First-principles data

CaF2-type CoSi<sub>2</sub> (111), 15.5 Å film by vdW-DF (remark: doubtful: it includes the strain energy of another functional's geometry) -> γ<sub>surf</sub> 1.34 J m-2
aluminum antimonide AlSb (#216), (110) surface plane, 4.4 Å film by SCAN (remark: doubtful: it includes the strain energy of another functional's geometry) -> γ<sub>surf</sub> 0.57 J m-2
intermetallic PtNiAl<sub>2</sub> (100) (#31), 6.2 Å film by PBEsol (remark: doubtful: it includes the strain energy of another functional's geometry) -> γ<sub>surf</sub> 1.86 J m-2
hafnium tantalum oxide HfTaO<sub>4</sub> (#123), (101) surface plane, 8.6 Å film by PW91 (remark: doubtful: it includes the strain energy of another functional's geometry) -> γ<sub>surf</sub> 0.94 J m-2
MgO (Fm-3m), (110) surface, 9.0 Å film by r²SCAN+rVV10 (remark: doubtful: it includes the strain energy of another functional's geometry) -> γ<sub>surf</sub> 2.64 J m-2; vs expt.: MgO (Fm-3m): mean surface energy 1 J/m² (298 K, in vacuum)
GeS (11-20) (#160), 7.5 Å film by PBE -> γ<sub>surf</sub> 0.15 J m-2
dhcp Al (10-10), 9.9 Å film by PBE -> γ<sub>surf</sub> 0.86 J m-2; vs expt.: Al (Fm-3m): mean surface energy 0.98 J/m²
Ga3AsSb2 (Cmc21), (110) surface, 12.4 Å film by MACE-MPA-0 (machine-learned potential) -> γ<sub>surf</sub> 0.40 J m-2